{"formula": "iron mercury thiocyanate", "sg": "I-4, #82", "xc": "DFT-r2SCAN", "rms vibrational amplitude of nitrogen in the c direction at 298 K [Å]": 0.232, "rms displacement of N perpendicular to c at 298 K [Å]": 0.194, "rms vibrational amplitude of sulfur in the c direction at 298 K [Å]": 0.214, "rms displacement of S perpendicular to c at 298 K [Å]": 0.194}
{"formula": "Ag2Al2Te3S", "sg": "C2, #5", "xc": "r2SCAN+rVV10", "rms displacement u_rms of Te along [100] at T = 298 K [Å]": 0.128, "square root of the b-axis mean-square displacement of Te at 298 K [Å]": 0.120, "rms vibrational amplitude of tellurium in the c direction at 298 K [Å]": 0.116, "rms displacement u_rms of S along [100] at T = 298 K [Å]": 0.106, "square root of the b-axis mean-square displacement of S at 298 K [Å]": 0.119, "rms vibrational amplitude of sulfur in the c direction at 298 K [Å]": 0.120}
{"formula": "BaAu2SnSe3S", "sg": "P1", "xc": "r2SCAN+rVV10", "rms displacement u_rms of Ba along [100] at T = 298 K [Å]": 0.167, "square root of the b-axis mean-square displacement of Ba at 298 K [Å]": 0.142, "rms vibrational amplitude of barium in the c direction at 298 K [Å]": 0.145, "rms displacement u_rms of Au along [100] at T = 298 K [Å]": 0.143, "square root of the b-axis mean-square displacement of Au at 298 K [Å]": 0.145, "rms vibrational amplitude of gold in the c direction at 298 K [Å]": 0.145}
{"formula": "SbP5", "sg": "Cm, #8", "xc": "r2SCAN+rVV10", "rms displacement u_rms of Sb along [100] at T = 298 K [Å]": 0.123, "square root of the b-axis mean-square displacement of Sb at 298 K [Å]": 0.107, "rms vibrational amplitude of antimony in the c direction at 298 K [Å]": 0.148, "rms displacement u_rms of P along [100] at T = 298 K [Å]": 0.116, "square root of the b-axis mean-square displacement of P at 298 K [Å]": 0.097, "rms vibrational amplitude of phosphorus in the c direction at 298 K [Å]": 0.145}
{"formula": "Cu2Ga2TeSe3", "sg": "C2, #5", "xc": "DFT-r2SCAN", "rms displacement u_rms of Te along [100] at T = 298 K [Å]": 0.099, "square root of the b-axis mean-square displacement of Te at 298 K [Å]": 0.093, "rms vibrational amplitude of tellurium in the c direction at 298 K [Å]": 0.096, "rms displacement u_rms of Se along [100] at T = 298 K [Å]": 0.095, "square root of the b-axis mean-square displacement of Se at 298 K [Å]": 0.095, "rms vibrational amplitude of selenium in the c direction at 298 K [Å]": 0.095}
{"formula": "MgCdO2", "sg": "Cm", "xc": "DFT-r2SCAN", "rms displacement u_rms of Mg along [100] at T = 298 K [Å]": 0.085, "square root of the b-axis mean-square displacement of Mg at 298 K [Å]": 0.085, "rms vibrational amplitude of magnesium in the c direction at 298 K [Å]": 0.088, "rms displacement u_rms of Cd along [100] at T = 298 K [Å]": 0.104, "square root of the b-axis mean-square displacement of Cd at 298 K [Å]": 0.101, "rms vibrational amplitude of cadmium in the c direction at 298 K [Å]": 0.095}
{"formula": "LaAgMo2O8", "sg": "I-4", "xc": "DFT-r2SCAN", "rms vibrational amplitude of silver in the c direction at 298 K [Å]": 0.110, "rms displacement of Ag perpendicular to c at 298 K [Å]": 0.126, "rms vibrational amplitude of lanthanum in the c direction at 298 K [Å]": 0.081, "rms displacement of La perpendicular to c at 298 K [Å]": 0.081, "rms vibrational amplitude of molybdenum in the c direction at 298 K [Å]": 0.096, "rms displacement of Mo perpendicular to c at 298 K [Å]": 0.081}
{"formula": "ZrVSi2O7", "sg": "C2, #5", "xc": "r2SCAN+U", "rms displacement u_rms of Si along [100] at T = 298 K [Å]": 0.058, "square root of the b-axis mean-square displacement of Si at 298 K [Å]": 0.066, "rms vibrational amplitude of silicon in the c direction at 298 K [Å]": 0.058, "rms displacement u_rms of O along [100] at T = 298 K [Å]": 0.080, "square root of the b-axis mean-square displacement of O at 298 K [Å]": 0.091, "rms vibrational amplitude of oxygen in the c direction at 298 K [Å]": 0.085}
{"formula": "copper nitrate", "sg": "P-1, #2", "xc": "r2SCAN+rVV10", "rms displacement u_rms of O along [100] at T = 298 K [Å]": 0.102, "square root of the b-axis mean-square displacement of O at 298 K [Å]": 0.112, "rms vibrational amplitude of oxygen in the c direction at 298 K [Å]": 0.138}
{"formula": "MnAl2SeS3", "sg": "P1, #1", "xc": "DFT-r2SCAN", "rms displacement u_rms of Se along [100] at T = 298 K [Å]": 0.101, "square root of the b-axis mean-square displacement of Se at 298 K [Å]": 0.104, "rms vibrational amplitude of selenium in the c direction at 298 K [Å]": 0.113, "rms displacement u_rms of S along [100] at T = 298 K [Å]": 0.104, "square root of the b-axis mean-square displacement of S at 298 K [Å]": 0.103, "rms vibrational amplitude of sulfur in the c direction at 298 K [Å]": 0.099}
{"formula": "Ge2TeSe", "sg": "Pm", "xc": "r2SCAN+rVV10", "rms displacement u_rms of Se along [100] at T = 298 K [Å]": 0.127, "square root of the b-axis mean-square displacement of Se at 298 K [Å]": 0.115, "rms vibrational amplitude of selenium in the c direction at 298 K [Å]": 0.117}
{"formula": "Sr2ScGaSe5", "sg": "Cmc2_1, #36", "xc": "r2SCAN+rVV10", "rms displacement u_rms of Sr along [100] at T = 298 K [Å]": 0.090, "square root of the b-axis mean-square displacement of Sr at 298 K [Å]": 0.118, "rms vibrational amplitude of strontium in the c direction at 298 K [Å]": 0.114, "rms displacement u_rms of Sc along [100] at T = 298 K [Å]": 0.090, "square root of the b-axis mean-square displacement of Sc at 298 K [Å]": 0.099, "rms vibrational amplitude of scandium in the c direction at 298 K [Å]": 0.098}
{"formula": "NaScP2S6", "sg": "Fdd2, #43", "xc": "DFT-r2SCAN", "rms displacement u_rms of P along [100] at T = 298 K [Å]": 0.132, "square root of the b-axis mean-square displacement of P at 298 K [Å]": 0.117, "rms vibrational amplitude of phosphorus in the c direction at 298 K [Å]": 0.109, "rms displacement u_rms of S along [100] at T = 298 K [Å]": 0.150, "square root of the b-axis mean-square displacement of S at 298 K [Å]": 0.138, "rms vibrational amplitude of sulfur in the c direction at 298 K [Å]": 0.132}
{"formula": "HgC4N2H4Cl2", "sg": "C2/m, #12", "xc": "r2SCAN+rVV10", "rms displacement u_rms of N along [100] at T = 298 K [Å]": 0.155, "square root of the b-axis mean-square displacement of N at 298 K [Å]": 0.139, "rms vibrational amplitude of nitrogen in the c direction at 298 K [Å]": 0.182, "rms displacement u_rms of H along [100] at T = 298 K [Å]": 0.191, "square root of the b-axis mean-square displacement of H at 298 K [Å]": 0.194, "rms vibrational amplitude of hydrogen in the c direction at 298 K [Å]": 0.302}
{"formula": "BaPdPtO6", "sg": "P312", "xc": "DFT-r2SCAN", "rms vibrational amplitude of barium in the c direction at 298 K [Å]": 0.083, "rms displacement of Ba perpendicular to c at 298 K [Å]": 0.109, "rms vibrational amplitude of palladium in the c direction at 298 K [Å]": 0.089, "rms displacement of Pd perpendicular to c at 298 K [Å]": 0.071, "rms vibrational amplitude of platinum in the c direction at 298 K [Å]": 0.089, "rms displacement of Pt perpendicular to c at 298 K [Å]": 0.070}
{"formula": "GdScBr6", "sg": "C2, #5", "xc": "r2SCAN+rVV10", "rms displacement u_rms of Gd along [100] at T = 298 K [Å]": 0.134, "square root of the b-axis mean-square displacement of Gd at 298 K [Å]": 0.131, "rms vibrational amplitude of gadolinium in the c direction at 298 K [Å]": 0.170, "rms displacement u_rms of Sc along [100] at T = 298 K [Å]": 0.135, "square root of the b-axis mean-square displacement of Sc at 298 K [Å]": 0.133, "rms vibrational amplitude of scandium in the c direction at 298 K [Å]": 0.143}
{"formula": "Li2MnSnS4", "sg": "Pc", "xc": "DFT-r2SCAN", "rms displacement u_rms of Li along [100] at T = 298 K [Å]": 0.152, "square root of the b-axis mean-square displacement of Li at 298 K [Å]": 0.148, "rms vibrational amplitude of lithium in the c direction at 298 K [Å]": 0.148, "rms displacement u_rms of Mn along [100] at T = 298 K [Å]": 0.124, "square root of the b-axis mean-square displacement of Mn at 298 K [Å]": 0.119, "rms vibrational amplitude of manganese in the c direction at 298 K [Å]": 0.125}
{"formula": "KAu(IO3)4", "sg": "C2, #5", "xc": "DFT-r2SCAN", "rms displacement u_rms of I along [100] at T = 298 K [Å]": 0.102, "square root of the b-axis mean-square displacement of I at 298 K [Å]": 0.119, "rms vibrational amplitude of iodine in the c direction at 298 K [Å]": 0.105, "rms displacement u_rms of O along [100] at T = 298 K [Å]": 0.137, "square root of the b-axis mean-square displacement of O at 298 K [Å]": 0.144, "rms vibrational amplitude of oxygen in the c direction at 298 K [Å]": 0.143}
{"formula": "Na3Eu(CO3)3", "sg": "Ama2", "xc": "DFT-r2SCAN", "rms displacement u_rms of Na along [100] at T = 298 K [Å]": 0.136, "square root of the b-axis mean-square displacement of Na at 298 K [Å]": 0.104, "rms vibrational amplitude of sodium in the c direction at 298 K [Å]": 0.132, "rms displacement u_rms of Eu along [100] at T = 298 K [Å]": 0.079, "square root of the b-axis mean-square displacement of Eu at 298 K [Å]": 0.073, "rms vibrational amplitude of europium in the c direction at 298 K [Å]": 0.080}
{"formula": "BaAgPdF6", "sg": "P1, #1", "xc": "DFT-r2SCAN", "rms displacement u_rms of Pd along [100] at T = 298 K [Å]": 0.110, "square root of the b-axis mean-square displacement of Pd at 298 K [Å]": 0.089, "rms vibrational amplitude of palladium in the c direction at 298 K [Å]": 0.090, "rms displacement u_rms of F along [100] at T = 298 K [Å]": 0.144, "square root of the b-axis mean-square displacement of F at 298 K [Å]": 0.133, "rms vibrational amplitude of fluorine in the c direction at 298 K [Å]": 0.132}
{"formula": "Mg3HgSe4", "sg": "Pmn2_1, #31", "xc": "r2SCAN+rVV10", "rms displacement u_rms of Mg along [100] at T = 298 K [Å]": 0.130, "square root of the b-axis mean-square displacement of Mg at 298 K [Å]": 0.130, "rms vibrational amplitude of magnesium in the c direction at 298 K [Å]": 0.133, "rms displacement u_rms of Hg along [100] at T = 298 K [Å]": 0.163, "square root of the b-axis mean-square displacement of Hg at 298 K [Å]": 0.165, "rms vibrational amplitude of mercury in the c direction at 298 K [Å]": 0.163}
{"formula": "CuIn2AsS2", "sg": "I-4m2", "xc": "DFT-r2SCAN", "rms vibrational amplitude of copper in the c direction at 298 K [Å]": 0.152, "rms displacement of Cu perpendicular to c at 298 K [Å]": 0.139, "rms vibrational amplitude of indium in the c direction at 298 K [Å]": 0.117, "rms displacement of In perpendicular to c at 298 K [Å]": 0.114, "rms vibrational amplitude of arsenic in the c direction at 298 K [Å]": 0.106, "rms displacement of As perpendicular to c at 298 K [Å]": 0.115}
{"formula": "CaZnO2", "sg": "Pna2_1, #33", "xc": "DFT-r2SCAN", "rms displacement u_rms of Ca along [100] at T = 298 K [Å]": 0.098, "square root of the b-axis mean-square displacement of Ca at 298 K [Å]": 0.099, "rms vibrational amplitude of calcium in the c direction at 298 K [Å]": 0.135, "rms displacement u_rms of Zn along [100] at T = 298 K [Å]": 0.097, "square root of the b-axis mean-square displacement of Zn at 298 K [Å]": 0.091, "rms vibrational amplitude of zinc in the c direction at 298 K [Å]": 0.104}
{"formula": "NiCo(TeO3)2", "sg": "C2, #5", "xc": "r2SCAN+U", "rms displacement u_rms of Ni along [100] at T = 298 K [Å]": 0.080, "square root of the b-axis mean-square displacement of Ni at 298 K [Å]": 0.099, "rms vibrational amplitude of nickel in the c direction at 298 K [Å]": 0.088, "rms displacement u_rms of Co along [100] at T = 298 K [Å]": 0.098, "square root of the b-axis mean-square displacement of Co at 298 K [Å]": 0.115, "rms vibrational amplitude of cobalt in the c direction at 298 K [Å]": 0.100}